Calculated properties

compound & case & theory & remark & C_Q (e²qQ/h) of ¹⁷O [MHz] \\
\hline
amorphous InGaZnO4 (cooled at 270 K/ps) & O atom (bonded to 3 In; 3.07 Å from the defect) at an O vacancy (charge +2; the missing O was bonded to 1 In, 1 Ga and 2 Zn; nearest metals In at 2.2 Å, Ga at 2.4 Å, Zn at 2.4 Å, Zn at 2.5 Å and In at 3.6 Å) & LAK on r2SCAN geometries & such values missed their lab check; a learned potential made the glass & 4.30 \\